HSE03 gives PbTi3 (Pm-3n) (remark: doubtful: the cells may be in different spin or electronic states, so their differences needn't come from the stated change) a density of states within about 0.4 eV of the Fermi level of 0.495 states/eV per atom.

vdW-DF2 predicts that SrAg2Pd (Cmcm) (remark: doubtful: it includes the strain energy of another functional's geometry) has a formation energy of -0.43 eV per atom.

r2SCAN meta-GGA gives AgCdCuS4Sn (I-4) a volume of 22.8 Å³ per atom.

r2SCAN meta-GGA gives Ta4Al3Si3 (P2/c) (2 + 2 superlattice) a volume of 15.6 Å³ per atom.

DFT (PBEsol) gives Cr5Sn (Cmmm) a calculated band gap of 0.00 eV.

EAM (force field) gives AgCu (Cmmm) a volume of 14.8 Å³ per atom.

HSE06 hybrid DFT gives Ga2NiPt2Ti (Amm2) a calculated band gap of 0.00 eV.

HSE06 hybrid DFT predicts that AuMgY2 (Fm-3m) has a density of states within about 0.4 eV of the Fermi level of 0.547 states/eV per atom.

HSE12 gives an ultrathin sheet of Bi2Po2S (2L, θ = 180°, Po atop Po) a calculated smallest direct gap of 1.256 eV.

r2SCAN+rVV10 gives CoIrNi2Si6V2 (Pm) (1/1 superlattice) a volume of 13.6 Å³ per atom.

DFT-LDA predicts that Cr4NbV (F-43m) (1/1 superlattice) has a density of states within about 0.4 eV of the Fermi level of 1.192 states/eV per atom.

HSE06 hybrid DFT predicts that AgBa2IrS4 (C2/m) (1/1 superlattice) has a formation energy of -1.10 eV per atom.

r2SCAN meta-GGA gives MoW (P4/nmm) (2 + 2 superlattice) a density of states within about 0.4 eV of the Fermi level of 0.530 states/eV per atom, a shear modulus (Hill average) of 142.2 GPa, a Young's modulus (Hill average) of 367.8 GPa, a Poisson's ratio (Hill average) of 0.293, a longitudinal speed of sound in a polycrystal of 5.744 km/s and a transverse speed of sound in a polycrystal of 3.107 km/s.

WC gives Ba2HgSn (P4/mmm) (remark: doubtful: it includes the strain energy of another functional's geometry) a formation energy of -0.62 eV per atom.

OFR2 gives an ultrathin sheet of GeNi3Te2 (bilayer, parallel stacking, Te over Ge) a density of states within about 0.2 eV of the Fermi level of 0.569 states/eV per atom.

DFT (PBEsol) gives scheelite-type O4TaY an onset of strong absorption (10 per μm) of 4.765 eV, a reflectance at 589 nm of 15.68 %, a refractive index at 589 nm of 2.311, an extinction coefficient at 589 nm of 0.000, a refractive index at 193 nm of 2.654 and an extinction coefficient at 193 nm of 0.911.